We ran r²SCAN+rVV10 on rhombohedral Br2 Ca1 Zn1 in No. 166 and found that its cell volume per atom is 39 Å^3/atom.
When cubic Cd3 O4 Sr1 in No. 221 is calculated with HSE06 (remark: without LO-TO splitting), the highest-frequency Γ mode without LO–TO splitting is 444 1/cm.